Calculated properties

1. a vacancy of B beside an adatom of H in free-standing monolayer h-BN: r²SCAN+rVV10 (remark: not checked against measurements) E_form (neutral) relative to the isolated H2 molecule and α-B 7.30 eV
2. O2 at the S site of a free-standing CdI2-type (1T) HfS2 monolayer: HSE06 (remark: not checked against measurements) E_form (neutral) relative to the isolated O2 molecule and α-S -3.28 eV
3. free-standing 2H-MoS2 monolayer with Sc at the Mo site: r²SCAN+rVV10 (remark: a lower bound, as the guest's own compounds aren't counted; not checked against measurements) defect formation energy in the neutral charge state, Mo-rich limit, hcp Sc reference 0.33 eV, defect formation energy in the neutral charge state, S-rich limit, hcp Sc reference -2.45 eV
4. Mn on Mo's site beside a vacancy of Se in free-standing monolayer 2H-MoSe2: HSE06 (remark: a hybrid suits the metal reservoir poorly; not checked against measurements) formation energy when neutral (from α-Mn, bcc Mo and solid Se) 3.91 eV
5. Ta on W's site in free-standing monolayer 2H-WSe2: rev-vdW-DF2 (remark: depends on the cell's size; a carrier spreads over the cell; not checked against measurements) formation energy for q = 0, chemical potentials from bcc Ta and bcc W -0.61 eV
6. an adatom of Ti on free-standing monolayer 2H-WTe2: HSE06 (remark: the same atoms are lower as another defect; not checked against measurements) E_f (q = 0) vs. hcp Ti 2.29 eV
7. Si on Ga's site in free-standing monolayer GaSe: r²SCAN+rVV10 (remark: a lower bound, as the guest's own compounds aren't counted; not checked against measurements) E^f(q = 0) at the Ga-rich limit, Si chemical potential set by bulk Si in the diamond structure 2.12 eV, E^f(q = 0) at the Se-rich limit, Si chemical potential set by bulk Si in the diamond structure 0.86 eV
8. Se-substitutional Cl in freestanding ML InSe: HSE06 (remark: depends on the cell's size; a lower bound, as the guest's own compounds aren't counted; not checked against measurements) formation energy of the neutral defect under In-rich conditions, with μ_Cl referenced to Cl2 gas -0.47 eV, formation energy of the neutral defect under Se-rich conditions, with μ_Cl referenced to Cl2 gas 0.82 eV
9. free-standing single layer of 1T-HfSe2 with one adsorbed hafnium atom: HSE06 (remark: depends on the cell's size; not checked against measurements) E_f (q = 0) vs. hcp Hf 1.96 eV, formation energy at q = 0 under hafnium-rich conditions 1.96 eV, formation energy at q = 0 under selenium-rich conditions 6.61 eV
10. C at the S position paired with a vacancy of S across the layer in a free-standing 2H-WS2 monolayer: r²SCAN+rVV10 (remark: not checked against measurements) formation energy when neutral (from graphite and α-S) 5.68 eV
11. Cl on Se's site in free-standing monolayer 1T-SnSe2: HSE06 (remark: depends on the cell's size; not checked against measurements) E_f(q = 0), Cl2 gas and solid Se references -0.50 eV
12. free-standing 2H-MoTe2 monolayer with Hf at the Mo site: HSE06 (remark: not checked against measurements) defect formation energy in the neutral charge state, with chemical potentials set by hcp Hf and bcc Mo -0.73 eV